Simulation summary

## nickel copper zinc silicide Ni2CuZn2Si (P4/mmm, no. 123)
DFT-r2SCAN results
V/N: 12 Å^3/atom

## ordered Sn0.125Ge0.75Si0.125 (P-42m, no. 111)
r²SCAN+rVV10 results
net magnetization: 0.0 Bohr magnetons per atom

## barium copper scandium oxide Ba2CuScO4 (P4/mmm, no. 123)
DFT-HSE06 results
ΔEf: -2.6 eV atom⁻¹

## GeMn4S8 (F222, no. 22)
DFT-r2SCAN results
V/N: 20 Å^3/atom